DFT results

[PBE+U] tetragonal O₃PbTi: theoretical band gap Eg = 2.39 eV
[LDA (VWN)] VTaSe4 (P-6m2): theoretical band gap Eg = 0.00 eV